- Cs₂Zn₂STe₂(110) surface [C2/m, No. 12], 8.2 Å film: hybrid DFT (HSE06) ionization potential 4.33 eV
- Ca₂MnI₆, atomically thin sheet: HISS ionization potential 7.49 eV
- Cd2ZnS2Te [Cm], (010) surface, 6.2 Å film: HISS+SOC ionization potential 6.39 eV
- Ga₅N₂PAs₂(11-20) surface [R3m, No. 160], 3.6 Å film: HSEsol ionization potential 6.12 eV
- Y₂CrMnO₆(010) surface [P2₁/c, No. 14], 11.3 Å film: DFT (r2SCAN) (remark: not the ground state) ionization potential 4.63 eV
- Li2O [Pnma], (010) surface, 6.2 Å film: DFT (PBEsol) ionization potential 3.81 eV
- Na4InBr5 [I4/m], (100) surface, 4.8 Å film: hybrid DFT (HSE06) ionization potential 4.97 eV
- MgCu2SiSSe3 [Cm], (010) surface, 11.9 Å film: hybrid DFT (HSE06) ionization potential 6.22 eV
- CuC₄NH₃I [P-1, No. 2], atomically thin sheet, 1 layer: r2SCAN+D3(BJ) ionization potential 4.38 eV
- ordered In₀.₅Ga₀.₅AlO₃(001) surface [C2/c, No. 15], 5.2 Å film: r2SCAN+D3(BJ) ionization potential 6.94 eV
- KYO₂(11-20) surface [P6₃/mmc, No. 194], 6.9 Å film: hybrid DFT (HSE06) ionization potential 3.95 eV
- BaBF5 [Pmn21], (100) surface, 9.9 Å film: PBEsol+D3 ionization potential 7.79 eV
- SrCa₂Te₃(010) surface [Immm, No. 71], 9.6 Å film: DFT (r2SCAN) ionization potential 4.79 eV
- ordered PtS₀.₅SeTe₀.₅ [P2₁, No. 4], atomically thin sheet, 4 layers: rVV10 (remark: doubtful) ionization potential 5.77 eV
- HfSn₂PtSe₈ [Cm, No. 8], atomically thin sheet, 2 layers: HSE06+D3 ionization potential 6.23 eV
- Ba₂HgSb₂(100) surface [Cmc2₁, No. 36], 4.9 Å film: DFT (r2SCAN) ionization potential 2.78 eV